formula	symmetry	case	theory	remark	result
Cs2TlMnCl6	-	(110) film, about 8 Å thick (on the ordered crystal's own axes), with I for the outermost Cl	LDA	-	near-Fermi-level density of states (DOS, window half-width ≈ 0.2 eV) 0.201 states/eV per atom; spin polarization near the Fermi level 83.55 %; maximum local spin moment 3.869 μB
MnPd₇	Fm-3m	copper dopant on a palladium site (CuPd) (next to 12 Pd), 1 in 28	PBEsol	not the ground state	unit-cell edge length a 7.724 Å; mean dopant-site bond length (CN = 12) 2.708 Å; lattice volume change on a per-atom basis -0.665 %
AuCu₈	I4/mmm	(100) surface plane, 11.6 Å film	r2SCAN	-	γ_surf 1.70 J/m2
CsUAuSe3	Cmcm	(110) surface, 12.0 Å film	PBEsol	-	avg. NN distance r_NN 2.736 Å; vertical distance between the film's topmost and bottommost nuclei 10.88 Å; minimum nearest-neighbour distance 2.456 Å